Computed values

At the DFT-r2SCAN level, a neutral Pd-site vacancy (site 4 of 4) in Pd$_8$MgCa$_3$ (space group Cm) (36 atoms per supercell) shows a density of states within about 0.4 eV of the Fermi energy of 0.486 states/eV per atom. According to DFT-HSE06, Ir$_2$Fe$_{25}$ (space group R3m) (distant pair) (remark: doubtful) has a total spin moment m$_s$ of the cell of 73.5 μ_B. At the DFT-r2SCAN level, Ru$_2$LaGeN (space group Cmcm) shows a density of states within about 0.4 eV of the Fermi energy of 0.495 states/eV per atom. According to r2SCAN+SOC, the (001) surface of DyVO4 (space group I41/a) (5.6 Å film) has a largest atomic spin magnetic moment of 4.784 μ_B and a max. abs. orbital moment on a single atom of 0.659 μ_B.